## zinc-blende SiGe, Au substitutional on Si, an ordered alloy, charge +1, spin 1, about C1 symmetry, nucleus: Si with 4 Ge at 2.39 to 2.40 Å, 3.96 Å from the atom with the most spin
PBEsol on HSE06 geometries results
remark: the ground state is unsure; the isotropic part lacks core polarization
Fermi-contact hyperfine coupling a for silicon-29: -4.64 MHz
anisotropic ²⁹Si hyperfine constant b (A∥ = a + 2b): -1.73 MHz

## monoclinic HfO₂ (P2₁/c, monoclinic), Mn substitutional on Hf, charge -2, 5 unpaired electrons, no free-carrier scattering, 1e20 defects/cm³, averaged over directions
r²SCAN + T-matrix and Boltzmann transport results
remark: this method missed its lab check on dopants that give free carriers; the defect's scattering is probably a little low; leaves out scattering by the defect's spin or reorientation; the host's anharmonic force constants fit less well than usual
phonon thermal conductivity at 200 K: 17.3 W/(m·K)
phonon thermal conductivity at 400 K: 8.66 W/(m·K)
phonon thermal conductivity at 600 K: 5.96 W/(m·K)

## trimethylsilylated α-cristobalite SiO₂(101) (2.4 OSiMe3/nm², 2.4 OH/nm²), band of the O-H stretch of weakly hydrogen-bonded OH bonded to Si (one mode per cell) at the reacting site after the step O-H* + HfCl4 → O-HfCl3* + HCl, 1.6 nm² cell
GGA-PBEsol results
remark: not checked against measurements; one of several forms of this termination; the product may have lower forms; rough, from few k-points
IR intensity per cell summed over both in-plane directions: 230 km/mol

## Pb adatom on free-standing graphene with a F-passivated six-atom pore (one ring missing), one F on each of the 6 rim atoms
RPBE on r²SCAN+rVV10 geometries results
remark: not checked against measurements; a trap on the path costs more to leave
E_b for penetration through the sheet, from the landing site: 0.78 eV

## bare Mo(110), band of the Mo-C stretch of C bonded to three Mo and O (one mode per cell) at the reacting site after the step W(CO)6 → W(CO)5* + CO*, 1.1 nm² cell
GGA-PBEsol results
remark: not checked against measurements; the product may have lower forms
infrared band strength per cell for out-of-plane polarisation: 0.0 km/mol